Al (Fm-3m), cleavage through a sheet of Ir on Al sites in the (111) plane, 3.63 Ir per nm² or 1 per 4 primitive cells of the plane, neutral cell, cut between atomic planes 2.30 Å apart by r2SCAN+rVV10 on r2SCAN geometries (remark: not checked against measurements) -> W_sep(with Ir) − W_sep(pure) per Ir atom for rigid cleavage 0.63 eV, ideal cleavage strength (rigid separation, estimated at the opening where the r2SCAN stress peaks) 17.2 GPa, estimated change in peak cohesive stress (σ_max − σ_max,pure)/σ_max,pure at the r2SCAN peak-traction opening 23.0 %